When an H that isn't a hydroxyl's at an O vacancy holding one H (charge 0; with one electron trapped on metals) in a-InGaZnO$_4$ obtained at a quenching rate of 3 K ps⁻¹ is calculated with r²SCAN (remark: not checked against measurements; a learned potential made the glass; such forms are almost never the stable ones; most sites may ionize in a larger cell; some sites aren't minima in HSE06; some sites have a separate and much higher structure than the next lower charge's), the ¹H isotropic hyperfine interaction, mean for the 3 sites bonded to 2 Zn is 91 MHz.